Computed values

When BaLu₃ (P4/mmm) (using the BaLa₃ cell parameters) is calculated with BEEF-vdW, the DOS near EF (about ±0.2 eV) is 2.182 states/eV per atom and the average Fermi velocity is 1.639 10⁵ m/s.
We ran HSE06 on CaScAu₂Ga₂ (P3̄m1) and found that its DOS near EF (about ±0.2 eV) is 0.334 states/eV per atom.
We ran PBEsol on ordered CdTe₀.₂₅S₀.₇₅ (P4̄3m) and found that its highest Γ-point phonon frequency of the simulation cell is 263.8 cm⁻¹ and its E_mix (ref. CdTe and CdS, both F4̄3m) is 30.81 meV atom⁻¹.
We ran LDA on MgSnS₂ (P6₃mc) and found that its cell volume per atom is 24 Å³ per atom.
We ran r2SCAN on Ni₆GeAs (P4/mmm) and found that its E_form is -0.2 eV per atom.
When Hf₂V₃Ag (R3̄m) is calculated with r2SCAN (remark: doubtful), the phonon-limited in-plane resistivity ρab at 300 K is 85.93 μΩ·cm, the ρph(300 K) along c is 95.89 μΩ·cm, the λ is 0.936 and the conduction-electron mean free path at 300 K is 1.454 nm.
When Pb₇Si₃C₄ (R3m) is calculated with r2SCAN, the cell volume per atom is 22 Å³ per atom.
When TiMoGe₂ (Imm2) is calculated with PBEsol (remark: without LO-TO splitting), the top zone-centre optical mode is 289 cm⁻¹.
When Cd₃Te₂Cl₂ (I2₁3) (using the Hg₃Te₂Cl₂ cell parameters) is calculated with PBEsol (remark: without LO-TO splitting), the top zone-centre optical mode is 193 cm⁻¹.
We ran HSE06 on Zr2In (I4/mmm) and found that its calculated energy gap is 0.0 eV.
We ran PBEsol on ZrPtGe (F4̄3m) and found that its E_form is -1.0 eV per atom.
We ran PBEsol+D4+SOC on GaB₂NSb₂ (P3m1) (using the GaB₂NAs₂ cell parameters) and found that its calculated energy gap is 0.0 eV.
We ran rMS-RPBEl on LiNbO3-type magnesium metasilicate and found that its average electron effective mass is 0.42 mₑ.
We ran DD-r2SCANH+SOC on BeZn4SeTe4 (Imm2) and found that its calculated minimum direct band gap is 2.463 eV.
We ran HSE06+D3(BJ) on SbNS2F6 (C2/m) (at 3 GPa) (remark: without LO-TO splitting) and found that its top zone-centre optical mode is 1589 cm⁻¹.
We ran MS2 on KRhS₂ (R3̄m) and found that its calculated energy gap is 0.3 eV.
When ordered W₀.₅Mo₀.₅S₁.₇₅Se₀.₂₅ (P3m1) is calculated with r2SCAN+D3(BJ), the hole effective mass mh* harmonically averaged over directions is 0.940 mₑ.
When CaS (calcium sulfide) (P6₃/mmc) (-0.5% uniaxial deformation along [112̄0]) is calculated with HSE06, the calculated minimum direct band gap is 3.917 eV. Measurements on unstrained CaS (NaCl structure, Fm-3m) find a smallest direct gap of 5.34 eV (2 K, at X).
When Zr₂As (I4/mmm) is calculated with rev-vdW-DF2 (remark: doubtful: it includes the strain energy of another functional's geometry), the E_form is -0.9 eV per atom.
When HfCrPt4 (Pmmm) is calculated with HSE06 (remark: not the ground state; doubtful; without LO-TO splitting), the top zone-centre optical mode is 209 cm⁻¹.
We ran r2SCAN on ordered Cs₀.₅K₀.₅NaSe (P4mm) and found that its E_form is -1.3 eV per atom.
We ran LDA on Pt₂Au (P3̄m1) and found that its calculated energy gap is 0.0 eV.
When SrMgNI (P6₃mc) is calculated with PBEsol, the hole effective mass mh* harmonically averaged over directions is 0.437 mₑ, the Hill-averaged shear modulus GH is 26.48 GPa, the Young's modulus (Voigt–Reuss–Hill average) is 68.68 GPa, the elastic stiffness c11 is 106.4 GPa and the elastic stiffness c12 is 45.51 GPa.
When In₄NP₂As (Amm2) is calculated with PET-OMAD-S (machine-learned potential) (remark: without LO-TO splitting), the top zone-centre optical mode is 438 cm⁻¹.
When Pt₂Ag₃Au₃ (Fmmm) is calculated with EAM (force field) (remark: doubtful: the cell and its end members may not have kept one structure), the E_mix (ref. PtAg₃ and PtAu₃, both Pm3̄m) is -26.86 meV atom⁻¹.
When Al₃PNSb (P3m1) is calculated with HSE06, the cell volume per atom is 19 Å³ per atom.
When Cu₃WAs₂ (P4̄m2) is calculated with HSE06, the calculated energy gap is 0.0 eV.
When TaTi4C5 (I4/m) is calculated with PET-OMAD-S (machine-learned potential) (remark: without LO-TO splitting), the top zone-centre optical mode is 696 cm⁻¹.
When Tl2ZnF4 (I4/mmm) is calculated with PBEsol (remark: doubtful: two programs disagree under PBEsol), the static k value is 41.
We ran r2SCAN on Ca₂PtSe (R3̄m) and found that its mass per unit volume is 5.771 g/cc, its mean nearest-neighbour distance is 2.940 Å, its a-axis length is 4.141 Å, its c-axis length is 20.59 Å and its ⟨dNN⟩ (Ca site, 6-fold coordination) is 2.943 Å.
When Rb₂MgI₄ (I4/mmm) is calculated with PBEsol, the cell volume per atom is 42 Å³ per atom.
We ran r2SCAN on Zr2TiTe6 (R-3) and found that its DOS near EF (about ±0.2 eV) is 0.330 states/eV per atom.